The etch step (*O)SiF3 + HF(g) + HF(g) → *OH + HF(g) + SiF4(g) (HF breaking the last Si-O back bond, with a second HF as the proton's relay; once the site has reacted with 2 HF; the site also has a dative bond to *NH2) on amorphous Si2N2O with 1.7 NH2, 3.4 OH and 3.4 NH per nm² (at the Si that starts bonded to F at 1.64, F at 1.64, F at 1.67, N at 1.75 and O at 1.77 Å, whose 1.77 Å bond breaks, 1.18 nm² cell) was studied in HSE06-D3(BJ)//r2SCAN+rVV10 (remark: not checked against measurements; a proton is already shared or passed in the adsorbed state; one patch of a glass that a learned potential made; one site of one small amorphous model; other bonds change too; the reference surface relaxed to a lower form; the surface is metastable, as it has a lower form), where its simultaneous adsorption energy of both reactant molecules (below zero when bound) equals -1.31 eV.
The reaction O-Ni(C5H5)* + H2O + H2O → O-Ni(OH)* + CpH + H2O (co-reactant's ligand exchange; following O-H* + NiCp2 → O-Ni(C5H5)* + CpH; the grafted Ni is bonded to one O of the surface) on OH-terminated α-cristobalite SiO2(101), 4.9 single SiOH/nm² (in-plane supercell area 1.63 nm²) was studied in rev-vdW-DF2//r2SCAN+rVV10 (remark: not checked against measurements), where its energy of co-adsorbing both molecules ahead of reaction (negative when bound) equals -1.48 eV, its energy change on going from the separated reactants to the separated products equals 1.01 eV, its reaction energy from separated reactants to separated products, best site found equals 0.95 eV, its reaction energy ΔE, separated reactants → adsorbed products (before desorption) equals -0.81 eV and its total desorption energy for the two gaseous byproducts equals 1.82 eV.
Within HSE06-D3(BJ)//r2SCAN+rVV10 with a CCSD(T) cluster correction, the etch step (*N)2(*NH)SiCl + HCl(g) + H2O(g) → (*N)2SiCl2···*NH2 + H2O(g) (HCl adding across the Si-N back bond (to *NH), with H2O as the proton's relay) on Cl/NH-terminated β-Si3N4(0001) (6.0 Cl/nm², 6.0 NH/nm²) (A_cell = 1.50 nm²) (remark: not checked against measurements) is found to have a simultaneous adsorption energy of both reactant molecules (below zero when bound) of -0.50 eV and a ΣE(isolated products) − ΣE(isolated reactants) of 1.87 eV.
Within HSE06-D3(BJ)//r2SCAN+rVV10 with a ωB97M-V cluster correction, the etch step (*Si)(*SiH)Si(OH)2 + H2O(g) + H2O(g) → (*Si)Si(OH)3 + *SiH2 + H2O(g) (H2O breaking the Si-Si chain bond, with a second H2O as the proton's relay; once the site has reacted with 1 H2O) on hydrogen-terminated silicon (110) with one Si-H bond per top-layer atom (A_cell = 1.25 nm²) (remark: not checked against measurements) is found to have a simultaneous adsorption energy of both reactant molecules (below zero when bound) of -0.89 eV, a ΣE(isolated products) − ΣE(isolated reactants) of -0.44 eV, an energy of the adsorbed products relative to the separated reactants of -0.59 eV and a desorption energy E_des of the volatile product of 0.15 eV.
The etch step (*Ge)2(*GeH)Ge(SH) + HF(g) + H2O(g) → (*Ge)(*GeH)GeF(SH) + *GeH + H2O(g) (HF breaking the Ge-Ge back bond, with H2O as the proton's relay) on Ge(100)-(2×1) with mixed SH/H termination, one SH and one H on every dimer, all SH on a common side of the row (starting bond lengths at the Ge site: S 2.26, Ge 2.45, Ge 2.46, Ge 2.50 Å, 1.28 nm² cell) was studied in HSE06-D3(BJ)//r2SCAN+rVV10 (remark: not checked against measurements), where its joint adsorption energy of both molecules prior to reaction, with negative values for bound states equals -1.02 eV, its energy change of reaction, separated reactants to products after desorption equals 0.60 eV, its overall reaction energy at the most favorable site found, separated reactants to separated products equals 0.38 eV and its reaction energy before product desorption, relative to the separated reactants equals 0.15 eV.
Within HSE06-D3(BJ)//r2SCAN+rVV10, the etch step *GaCl + *N + HF(g) + H2O(g) → *GaCl-F + *N-H + H2O(g), where F is shared with Ga and Ga (HF splitting its H-F bond over GaCl and N, with H2O as the proton's relay) on GaN(0001), with three Cl for every four top Ga atoms (at a site where one N atom starts bonded to Ga at 1.93, Ga at 1.94, Ga at 1.95, Ga at 1.98 Å, 1.05 nm² cell) (remark: not checked against measurements; other bonds change too; the polar slab has an unscreened field) is found to have a joint adsorption energy of both molecules prior to reaction, with negative values for bound states of -1.24 eV.